HSE06 on r2SCAN geometries predicts that a Ga atom (neighbours O at 1.84, 1.84 and 1.87 Å; nearest metal Zn at 2.85 Å; 1.67 Å from the defect) with the most spin in its sphere at an O vacancy (charge +1; the missing O was bonded to 1 In, 1 Ga and 1 Zn; nearest metals Ga at 1.7 Å, Zn at 2.1 Å, In at 2.2 Å, Zn at 2.8 Å and Zn at 3.0 Å) in amorphous InGaZnO4 (remark: a learned potential made the glass; this form is never the stable one in HSE06) has a net s spin on the atom (in its PAW sphere) of 0.087 electrons, a net p spin on the atom (in its PAW sphere) of 0.106 electrons and a net d spin on the atom (in its PAW sphere) of 0.009 electrons.